Ti₆NiPt in F4₁32, (2,2) superlattice
functional: r²SCAN
volume: 15.4 Å³ per atom

CsRbKCu₃AsP in R3m, (1,1) superlattice
functional: r²SCAN
hole mass (harmonic mean over directions): 1.260 m_e